amorphous In-Ga-Zn oxide (In:Ga:Zn = 3:1:1), In atom (neighbours O at 2.05, 2.12, 2.18 and 2.19 Å; H at 1.72 Å; nearest metal In at 3.02 Å; 1.72 Å from the defect) at an O vacancy with one H 2.4 Å away (charge 0; as H on metal; the missing O was bonded to 3 In and 1 Ga; the metals nearest to the vacant site are Ga at 1.6 Å, In at 2.3 Å, In at 2.5 Å, In at 3.6 Å and Ga at 3.8 Å)
functional: HSE06 on r2SCAN geometries
remark: a learned potential made the glass; it may ionize in a larger cell; this form is never the stable one in HSE06
site-projected s spin magnetisation (PAW sphere): -0.004 electrons
np↑ − np↓ within the atomic PAW sphere: 0.003 electrons
d component of the site-projected spin magnetisation (PAW sphere): 0.008 electrons

amorphous InGaZnO4 of low density (5.24 g/cm³), In atom (neighbours O at 2.06, 2.08, 2.09, 2.17 and 2.28 Å; nearest metal Zn at 3.12 Å; 6.07 Å from the defect) at an O vacancy holding one H (charge 0; as H on metal; the missing O was bonded to 2 In and 1 Ga; nearest metals Ga at 1.9 Å, In at 2.3 Å, In at 2.4 Å, In at 2.9 Å and Ga at 3.2 Å)
functional: DFT (r2SCAN)
remark: a learned potential made the glass; this form is never the stable one in HSE06
site-projected s spin magnetisation (PAW sphere): 0.004 electrons
np↑ − np↓ within the atomic PAW sphere: 0.001 electrons
d component of the site-projected spin magnetisation (PAW sphere): 0.000 electrons